First-principles data

formula; space group; functional; mixing energy relative to WMoSSe3 and WMoSTe3 in the Pm structure [meV/atom]
monoclinic W2Mo2S2Te5Se; Cm; HSE06+D3; 1.501